Computed values

Task: estimate the r²SCAN+rVV10 result for tetragonal AuLaSb<sub>2</sub> (P4/nmm, #129).
Answer: magnetic moment 0.00 μB/atom

Task: estimate the DFT-r2SCAN result for hexagonal AlGa<sub>2</sub>InO<sub>6</sub> (P6<sub>3</sub>/mcm, #193).
Answer: magnetic moment 0.00 μB/atom

Task: estimate the HSEsol result for tetragonal Mn<sub>2</sub>MgNa<sub>2</sub>P<sub>2</sub>F<sub>2</sub> (I4/mmm, #139).
Answer: magnetic moment 0.00 μB/atom

Task: estimate the r²SCAN+rVV10 result for cubic Sn<sub>7</sub>GaNa (P-43m, #215).
Answer: magnetic moment 0.00 μB/atom

Task: estimate the r²SCAN+rVV10 result for monoclinic Sc<sub>2</sub>Mn<sub>2</sub>S<sub>5</sub> (P2/c, #13).
Answer: magnetic moment 0.00 μB/atom

Q: What does r²SCAN+rVV10 give for monoclinic TiMg<sub>3</sub>Se<sub>5</sub> (P2<sub>1</sub>/m, #11)?
A: The magnetic moment is 0.00 μB/atom.

Task: estimate the DFT-r2SCAN result for BaCaGe (P63/mmc).
Answer: magnetic moment 0.00 μB/atom

Q: What does DFT-r2SCAN give for hexagonal Ru<sub>4</sub>B<sub>5</sub> (P6<sub>3</sub>/mmc, #194)?
A: The magnetic moment is 0.00 μB/atom.

Task: estimate the DFT-r2SCAN result for YTa3N6 (P63/m).
Answer: magnetic moment 0.00 μB/atom

Q: What does DFT-r2SCAN give for cubic TiCaF<sub>6</sub> (Fm-3m, #225)?
A: The magnetic moment is 0.00 μB/atom.

Task: estimate the DFT-r2SCAN result for TiRu3B2 (Pnma).
Answer: magnetic moment 0.00 μB/atom

Q: What does DFT-r2SCAN give for trigonal AlIn<sub>4</sub>N<sub>5</sub> (P3m1, #156)?
A: The magnetic moment is 0.00 μB/atom.